With MS-PBEl, we obtain for HfZr5Au2N2 (space group I4/mmm) (remark: doubtful: the cell and its end members may not have kept one structure) a ΔH_mix relative to Hf3AuN (Pm-3m) and Zr3AuN (Pm-3m) of -1.146 meV per atom.